Computed values

Formula, Case, Method, Remark, Shortest bond length Ga-O [Å], Longest bond length Ga-O [Å]
bare amorphous InGaZnO4, "surface Ga atom (bonded to 3 O; 1.3 Å below the adsorbate-free surface's top heavy atom) beside reacted AlMe2Cl (split into CH3AlCl (on O) and CH3 (on O)), coverage 0.86 per nm²", r²SCAN+rVV10, "one small patch, and a learned potential made the glass; other products may be lower", 1.87, 1.95